Computed values

Within HSE06+D3(BJ), TaPt2S5Te (Cm) is found to have a density of states within about 0.4 eV of the Fermi energy of 0.166 states/eV per atom. TiNb3Si8 (Cm) was studied in vdW-DF, where its density of states within about 0.4 eV of the Fermi energy equals 0.428 states/eV per atom.